First-principles data

PBEsol on HSE06 geometries run on m-hafnium oxide, vacancy-N pair (V_{O}–N_{O}), charge 0, spin 1/2, on the O site with 4 Hf at a mean 2.20 Å and the O site with 3 Hf at a mean 2.08 Å, about C1 symmetry, nucleus: Hf with 5 O at 2.07 to 2.17 Å and 1 N at 2.12 Å, 4.1 Å from the atom with the most spin (remark: hardly checked against measurements for such a metal; the orbital term is left out, and may be large; the isotropic part lacks core polarization) finished: ¹⁷⁷Hf Fermi contact hyperfine interaction = 77.8 MHz, dipolar ¹⁷⁷Hf hyperfine coupling constant T (A∥ = a_iso + 2T) = 6.77 MHz